{"compound": "ZnIn2SnAs4", "space_group": "I-4", "method": "r2SCAN+rVV10", "bulk elastic modulus [GPa]": 62}
{"compound": "LuO6RbSbY", "space_group": "C2, #5", "method": "r2SCAN", "bulk elastic modulus [GPa]": 65}
{"compound": "AlNOZn", "space_group": "R3m, #160", "method": "r2SCAN", "bulk elastic modulus [GPa]": 181}
{"compound": "Al2PSe", "space_group": "P-3m1, #164", "method": "r2SCAN+rVV10", "bulk elastic modulus [GPa]": 43}